DFT results

r2SCAN run on Ti₆MnAl₂ in P6̄2m finished: volume per atom = 16.5 Å³ per atom
r2SCAN run on Dy₅Tc₂O₁₂ in C2/m finished: volume per atom = 13.0 Å³ per atom
r2SCAN run on Mg₂Rh₂Zn₃ in C2/m finished: volume per atom = 14.7 Å³ per atom
r2SCAN run on Ti₃RuPd₂ in P4/mmm finished: volume per atom = 15.3 Å³ per atom
r2SCAN run on RuPt₄ in R3̄m finished: volume per atom = 14.9 Å³ per atom
r2SCAN run on La₃RuC₃ in Cmcm finished: volume per atom = 19.3 Å³ per atom
r2SCAN run on La₃Y₂Sc in Cmmm finished: volume per atom = 34.2 Å³ per atom
r2SCAN run on NiRh₅In₆ in P2/m finished: volume per atom = 16.3 Å³ per atom
r2SCAN+rVV10 run on NdYBr₅ in P2₁/m finished: volume per atom = 29.6 Å³ per atom
r2SCAN run on V₂WMn in P4/mmm finished: volume per atom = 13.9 Å³ per atom
r2SCAN run on Ba₃Pt₄Ga₄ in Cmcm finished: volume per atom = 23.9 Å³ per atom
r2SCAN run on LiEu2Fe2N3 in C2/c finished: volume per atom = 14.3 Å³ per atom
r2SCAN run on La2CuGa in Fm-3m finished: volume per atom = 25.9 Å³ per atom
r2SCAN+rVV10 run on Na₃NpGe₂Te₆ in C2/m finished: volume per atom = 29.6 Å³ per atom
r2SCAN+rVV10 run on K₂ThPuSe₄ in P2/m finished: volume per atom = 30.3 Å³ per atom
r2SCAN+rVV10 run on Rb6HgS4 in P63mc finished: volume per atom = 33.2 Å³ per atom
r2SCAN run on LaCuGe in P-6m2 finished: volume per atom = 22.0 Å³ per atom
r2SCAN run on Ba₂Pt₃IrO₁₂ in C2/m finished: volume per atom = 13.7 Å³ per atom
r2SCAN run on NpTaO6 in C2/m finished: volume per atom = 15.0 Å³ per atom
r2SCAN run on Ac₆OsO₁₂ in R3̄ finished: volume per atom = 17.6 Å³ per atom
r2SCAN+rVV10 run on C₁₄H₂₁NO₃ in P2₁ finished: volume per atom = 8.0 Å³ per atom
r2SCAN run on Ba₂NpCmO₆ in Fm3̄m finished: volume per atom = 17.1 Å³ per atom
r2SCAN+U run on Ca₂CoIrO₆ in P2₁/c finished: volume per atom = 11.5 Å³ per atom
r2SCAN+rVV10 run on C₁₈H₁₂N₂O₄Zn in P1̄ finished: volume per atom = 10.8 Å³ per atom